Calculated properties

When Mn$_5$GaB$_2$ in I4/mcm, no. 140 is calculated with r²SCAN, the highest magnetic moment on any atom is 2.70 Bohr magnetons, the net magnetization is 1.39 T, the spin polarization ratio at the Fermi energy (absolute value) is 7 % and the FM stabilisation energy against the most favourable competing order is 40 meV per magnetic atom. When Ti$_7$N$_8$ in P$\bar{4}$3m, no. 215 is calculated with GGA-PBEsol, the E$_{form}$ is -1.75 eV per atom. When ordered CsTaSiTe$_{0.125}$S$_{4.875}$ in P1, no. 1 is calculated with HSEsol, the average volume per atom is 25.9 A^3/atom. We ran r²SCAN on Al$_2$W$_3$N$_6$ in P6$_3$/mcm, no. 193 and found that its compression modulus is 301 GPa. We ran r2SCAN+rVV10 on Sr3TaF11 in Cmcm and found that its average volume per atom is 12.5 A^3/atom. When a (31$\bar{1}$) slab of Cu$_2$Ge$_3$O$_8$ in C2/m, no. 12 is calculated with r2SCAN+U+rVV10, the surface formation energy is 1.03 J m⁻². When Hf$_3$PbB in Pm$\bar{3}$m, no. 221 is calculated with r²SCAN, the calculated E$_{gap}$ is 0.00 eV. We ran HSE on Li$_4$La$_2$BeSiO$_8$ in P$\bar{4}$2m, no. 111 and found that its density ρ is 4.61 g/cm^3 and its formation energy with respect to competing phases is 85 meV atom⁻¹. We ran HSE on PN$_2$H in P2$_1$2$_1$2$_1$, no. 19 and found that its calculated E$_{gap}$ is 6.27 eV. When RbBa$_2$PO$_3$NF in P2$_1$/c, no. 14 is calculated with r²SCAN, the elastic shear modulus is 28 GPa and the tensile modulus is 75 GPa. We ran r²SCAN on a (0001) slab of Ti$_4$InC$_3$ in P6$_3$/mmc, no. 194 and found that its surface formation energy is 1.84 J m⁻². We ran r²SCAN on Sc$_2$Hf$_2$Hg$_2$InB$_8$ in P3m1, no. 156 and found that its total magnetic moment per atom is 0.00 μ_B/atom. We ran r²SCAN on Ti3Pt2Au2C2 in R-3m and found that its E$_{form}$ is -0.68 eV per atom. When BaSr$_3$Bi$_2$O in I4mm, no. 107 is calculated with r2SCAN+rVV10, the average volume per atom is 32.6 A^3/atom. When Sr$_2$SbO$_2$(PO$_4$) in Cmc2$_1$, no. 36 is calculated with r²SCAN, the average volume per atom is 16.0 A^3/atom. We ran the study of a defect (r2SCAN+rVV10, against HSE06's band edges) on Ca on K's site in Cs3KAu4 in P4/mmm and found that its defect formation energy (DFE) with E$_F$ at the center of the band gap, under defect-favoring growth conditions is 0.02 eV. We ran r2SCAN+rVV10 on Zn$_3$In$_3$GaAl$_3$SnSbN$_{12}$ in P1, no. 1 and found that its average volume per atom is 12.7 A^3/atom. We ran r2SCAN+rVV10 on Cs$_5$AuI$_4$ in C2/m, no. 12 and found that its density ρ is 5.03 g/cm^3, its formation energy with respect to competing phases is 13 meV atom⁻¹ and its cohesive energy E$_c$ is 2.83 eV per atom. We ran r²SCAN on a (0001) slab of Ni$_2$Pt$_2$H in R$\bar{3}$m, no. 166 (slab: large) and found that its r2SCAN-calculated fluorine adsorption energy ΔE_F is 1.02 eV. We ran r2SCAN+D4 on Pt$_2$GaGeSe$_8$ in C2/m, no. 12 and found that its elastic shear modulus is 26 GPa and its tensile modulus is 66 GPa. We ran the study of adsorption in HSE06+D4 (starting from r2SCAN's structures) on the (110) surface of PdSiSe3 in P4212 (slab: large) and found that its HSE06-D4 adsorption energy of CO is -0.84 eV. Measurements on Bi2S3 (Pnma) find a bulk modulus of 36.6 GPa. When Bi2S3 in P21/c is calculated with r2SCAN+rVV10, the compression modulus is 26 GPa. When the (10-10) surface of RaTe in P63/mmc is calculated with r2SCAN+rVV10 (remark: about 1.7 eV less on a face of like energy), the electron affinity E$_{ea}$ calculated with a semilocal XC functional is 3.02 eV and the ionisation energy I at the semilocal level is 5.32 eV. We ran r²SCAN on ReCoSi in Pnma, no. 62 and found that its compression modulus is 292 GPa. When Ga$_5$AlSb$_5$As in Pmm2, no. 25 is calculated with r2SCAN+rVV10, the density ρ is 5.33 g/cm^3, the formation energy with respect to competing phases is 26 meV atom⁻¹ and the cohesive energy E$_c$ is 3.23 eV per atom. We ran r²SCAN on Mo$_{13}$Se$_{25}$ in R3, no. 146 and found that its average volume per atom is 22.1 A^3/atom. When a (001) slab of CrMn$_5$RhIr$_5$Pd in P4/mmm, no. 123 is calculated with r²SCAN, the r2SCAN-calculated oxygen adsorption energy ΔE_O is -1.23 eV, the r2SCAN-calculated nitrogen adsorption energy ΔE_N is -1.35 eV and the E$_{ads}$(N) − E$_{ads}$(O) (r2SCAN) is -0.13 eV. We ran RPBE on a (10$\bar{1}$0) slab of D019 Fe$_3$Sn in P6$_3$/mmc, no. 194 and found that its RPBE ΔE$_{ads}$(*C) is 1.75 eV, its RPBE ΔE$_{ads}$(*O) is -0.02 eV and its carbon adsorption energy minus oxygen adsorption energy calculated with the RPBE functional is 1.77 eV. We ran r2SCAN+U on Sc$_2$V$_3$O$_8$ in P$\bar{1}$, no. 2 and found that its compression modulus is 188 GPa. We ran r²SCAN on KMg$_3$Pd(AsO$_4$)$_3$ in C2/c, no. 15 and found that its compression modulus is 110 GPa. We ran r²SCAN on Co6GeSi in R-3m and found that its density ρ is 8.60 g/cm^3, its formation energy with respect to competing phases is 19 meV atom⁻¹, its cohesive energy E$_c$ is 4.74 eV per atom and its DOS(E$_F$) is 0.73 per eV per atom. We ran r2SCAN+rVV10 on KNaAgSeCl in Cmc2$_1$, no. 36 and found that its density ρ is 3.67 g/cm^3, its formation energy with respect to competing phases is 60 meV atom⁻¹ and its cohesive energy E$_c$ is 3.14 eV per atom.